DFT results

rVV10 run on O1-nickel(IV) oxide (P-3m1, no. 164), +3% strain along [0001], no Poisson relaxation (remark: doubtful: it relaxed to a cell whose proportions differ from the given one's by over 8%) finished: calculated min. direct gap = 0.999 eV
rev-vdW-DF2 run on S2SeTeZn4 (P3m1, no. 156), -1% axial strain in the [0001] direction (remark: doubtful: the gap is so narrow that the bands may be inverted) finished: electron effective mass m* = 0.11 m0
r²SCAN run on C8MoSi3Ta4 (P3m1, no. 156) finished: volume per atom = 12.6 Å^3/atom
PET-OMat-S (machine-learned potential) run on Co3Fe (P6_3/mmc, no. 194) finished: elastic constant C44 = 59.39 GPa, Poisson's ratio (Voigt–Reuss–Hill average) = 0.283, longitudinal wave speed cL in a polycrystal = 5.200 km/s, polycrystalline transverse sound velocity = 2.861 km/s, Debye temperature derived from elastic moduli = 426.8 K